CdCu2SSe3Si [Cm, no. 8] / r2SCAN meta-GGA / shear modulus 27 GPa / Young's modulus 72 GPa
Bi2Nb3NiO13PbTl [P1, no. 1] / r2SCAN meta-GGA / formation energy -2.09 eV per atom
Ni2SiAs [Pmn21] / r2SCAN meta-GGA / density 6.97 g/cm³ / energy above competing phases 85 meV/atom / states at Fermi level 0.40 per eV per atom
Ca4DyO5 [I4/m] / r2SCAN meta-GGA (remark: 4f moments left out) / net magnetic moment 0.00 μB per atom
BReRu (110) surface [Cmmm, no. 65] / r2SCAN meta-GGA / work function 5.31 eV
O8S6Si4W3 [P-62m, no. 189] / r2SCAN+rVV10 / net magnetic moment 0.00 μB per atom
HfSe2S [P21/m] / vdW-DF-cx / density 7.06 g/cm³ / energy above competing phases -16 meV/atom
Nb6PbTaZr2 [P4/mmm, no. 123] / anisotropic Eliashberg theory in r2SCAN / superconducting temperature by anisotropic Eliashberg theory in r2SCAN 10.9 K
Ca2Hf2O14Sn3Ti [Cc, no. 9] / r2SCAN meta-GGA / formation energy -2.88 eV per atom
Te2Y [P4/nmm, no. 129] / r2SCAN, from the Fermi surface / mean plasma frequency 4.92 eV
xenotime YPO4 [I41/amd], (100) surface / r2SCAN meta-GGA / surface energy 0.76 J/m²
Co3Ge2Mn2PV [Amm2, no. 38] / r2SCAN meta-GGA / largest atomic moment 3.49 μB / magnetisation 1.15 T / size of the spin polarisation at Fermi level 16 % / lead of parallel spins over the best other order 40 meV per magnetic atom